DFT results

When the (001) surface of Ge10Se17F6 (space group C2) is calculated with band alignment in G0W0 (on r²SCAN's bands), the ionisation energy by G0W0 at the most stable face is 8.40 eV and the electron affinity by G0W0 is 5.68 eV.

We ran optB86b-vdW on rhombohedral InIrS3 (space group R3m, #160) and found that its energy of formation is -0.4 eV/atom.

When monoclinic BiAlSiO5 (space group P21/c, #14) is calculated with r²SCAN, the density is 6.09 g/cm³, the energy above competing phases is 27 meV/atom and the cohesive energy is 5.66 eV/atom.

When a (001)-oriented monoclinic Zn2SnO2 surface (space group P2/m, #10) is calculated with r²SCAN+rVV10, the surface energy is 0.5 J/m2.

When cubic Ca3ThN3 (space group Pm-3m, #221) is calculated with r²SCAN+rVV10 (remark: the magnetic order is undecided), the net moment is 0.1 μB/atom.

We ran r²SCAN on rhombohedral Al2Ti8N7 (space group R-3m, #166) and found that its volume is 11 Å³/atom.

We ran r²SCAN+rVV10 on a (110)-oriented cubic IrTe3 surface (space group Im-3, #204) (alt. termination) and found that its surface energy is 0.2 J/m2.

When the (10-11) surface of Ca7GeTe8F48 (space group R3m) is calculated with r²SCAN, the surface energy is 0.2 J/m2.

We ran r²SCAN+U on triclinic Fe11V2O4(PO4)7 (space group P1, #1) and found that its net moment is 0.0 μB/atom.

When a (02-21)-oriented rhombohedral CaPd9Hg2 surface (space group R-3m, #166) is calculated with r²SCAN, the surface energy is 1.1 J/m2.

Experiment gives GaAsO4 (hexagonal, P3121) a density of 4.2 g/cm³. We ran r²SCAN on tetragonal GaAsO4 (space group I-4, #82) and found that its density is 3.57 g/cm³, its energy above competing phases is 14 meV/atom and its cohesive energy is 4.43 eV/atom.

When a (1-10)-oriented triclinic Ru4SnGe2Si surface (space group P1, #1) is calculated with r²SCAN, the surface energy is 1.7 J/m2.

When orthorhombic Y2NiSi3 (space group Fddd, #70) is calculated with PBEsol, the energy of formation is -0.9 eV/atom.

We ran the study of doping limits (r²SCAN, against HSE06's band edges) on K2ZnSi (space group Cmcm) and found that its p-type doping limit above the valence-band top is -0.41 eV and its n-type doping limit below the conduction-band bottom is -0.41 eV.

When orthorhombic CaTi2O5 (space group Pmmn, #59) is calculated with HSE06, the theoretical band gap is 4.8 eV.

We ran r²SCAN+rVV10 on Al4Ge3Sb4SiO24 (space group Pmm2) and found that its bulk modulus is 242 GPa.